Simulation summary

## 4H-SiC (P63mc) with B on 2.08% of the C sites (1.0×10²¹ cm⁻³), periodic array of neutral dopants, site beside 4 Si (quasi-cubic), at the undoped r2SCAN lattice, site symmetry 3m
DFT (r2SCAN) results
remark: not checked against measurements; another form is close in energy, and other methods may prefer it
mean radius R<sub>1</sub> of the first coordination shell of B: 1.926 Å
minimum nearest-neighbour distance of B: 1.925 Å
max. B NN distance: 1.926 Å
displacement of the B atom from its ideal lattice site: 0.00 Å
average nearest-neighbor distance of the replaced atom in the undoped crystal: 1.887 Å
average relative change in lattice parameter for an unconstrained cell: 0.164 %

## substitutional Ge_(1−x)B_x (Fd-3m, x = 3.12%, [B] = 1.4×10²¹ cm⁻³), neutral dopant in a -43m configuration, repeated periodically, cell clamped at the dopant-free r2SCAN lattice
DFT (r2SCAN) results
remark: not checked against measurements
mean radius R<sub>1</sub> of the first coordination shell of B: 2.164 Å
displacement of the B atom from its ideal lattice site: 0.00 Å
average nearest-neighbor distance of the replaced atom in the undoped crystal: 2.458 Å